[HSE06+D3] TiHfS6 (Pm): energy of mixing from HfS3 and TiS3 in the P21/m structure = 12.46 meV/atom